MoCo4Al5 (P4/mmm), +1.2% biaxial strain in the (001) plane | HSE06 | V/N 12.0 Å3/atom
Mg4GaSn5 (No. 123) | PET-OMAD-S (machine-learned potential) | V/N 22.9 Å3/atom